Calculated properties

GGA-PBEsol run on Ag3Sn (100) surface (Imm2), film thickness 4.7 Å (remark: doubtful) finished: work function = 4.4 eV
rev-vdW-DF2 run on InSSc2 (11-20) surface (R3m), film thickness 8.8 Å finished: work function = 3.3 eV
BEEF-vdW run on BaRhPt2Ga4 (R-3m), (10-10) surface, 6.1 Å film finished: work function = 4.0 eV
HSE06 hybrid DFT run on Ni2RhSc3Sn3 (10-10) surface (P-62m), film thickness 6.3 Å finished: work function = 3.7 eV